At the rev-vdW-DF2 level, the band of the Si-O stretch of OH bonded to Hf and Si (one mode per cell) at the reacting site before the step O-HfCl3* + O → O-HfOCl2* + Cl (earlier: HfCl4 binds at O-H and loses Cl as HCl) on α-cristobalite SiO2(101) with 4.9 single silanols per nm² (1.6 nm² cell) shows a mean bond distance of the stretching bonds of 1.688 Å.
At the RPBE level, a single Ru adatom at a close-packed step of Nb(110) (remark: the same calculation in r2SCAN+rVV10 missed its lab check on metal adatoms; the adatom is metastable, as it's lower once it enters or rearranges the surface; the slab's magnetism may be an artefact) shows an atomic adsorption energy at the ascending step edge, relative to the free atom (negative if bound) of -6.335 eV.